Simulation summary

LDA (VWN) predicts that stishovite (SiO2) (P42/mnm) (at 8 GPa) has a hole mass (harmonic mean over directions) of 1.158 m_e.
r2SCAN gives Ga2YN3 (Cm) a hole mass (harmonic mean over directions) of 2.453 m_e.